DFT results

We ran r2SCAN on the Ca-Mg-Zn compound CaMg$_4$Zn (Pmma, #51) and found that its Wulff-shape surface energy Σγ_hkl A$_{hkl}$/ΣA_hkl is 0.77 J m-2, its fractional area of the dominant set of symmetry-equivalent faces on the Wulff polyhedron is 40 %, its flatness of the Wulff construction is 1.04, its Wulff shape elongation is 1.04, its sphericity Ψ of the equilibrium particle shape is 0.95 and its energy of formation of a 5 nm nanocrystal is 0.041 eV atom⁻¹.